Within mBJ, MgCN2 [R-3m] (-0.5% biaxial strain in the (11-20) plane) is found to have a calculated minimum direct band gap of 6.219 eV.
Within MACE-MPA-0 (machine-learned potential), SnAsO4 [I-4m2] is found to have an E_form of -1.39 eV per atom.
triclinic C18H12Cl4 [P-1] was studied in rVV10 (remark: doubtful: the cell isn't fully relaxed), where its frequency of the lowest Γ-point optical mode (negative values denote imaginary frequencies) equals 47.76 1/cm.
MgHg2ZnTe4 [Pmm2] was studied in hybrid DFT (HSE06), where its a-axis lattice constant equals 4.548 Å, its unit-cell edge length b equals 9.124 Å, its lattice parameter c equals 6.411 Å, its ρ_calc equals 6.251 g/cm3, its nearest-neighbor distance averaged over all atoms equals 2.739 Å and its minimum first-shell distance around Te equals 2.666 Å.